First-principles data

Within at 1064 nm, r²SCAN carried to HSE06's gap by Miller's rule, ordered Sc0.5Al0.5N (space group P3m1) (wavelength: 1064) is found to have a maximum phase-matched effective nonlinear coefficient at 1064 nm of 7.26 pm/V, a phase-matched second-harmonic figure of merit d_eff²/n³ at a fundamental wavelength of 1064 nm of 3.85 pm²/V², a powder d_eff (λ = 1064 nm) of 7.32 pm/V and a maximum SHG coefficient d for parallel pump and harmonic polarizations at 1064 nm of 9.58 pm/V. Within r²SCAN, for the best-conducting or the mean polarisation, vulcanite CuTe (space group Pmmn) is found to have a lowest plasmon energy (best-conducting or mean polarization) of 2.62 eV.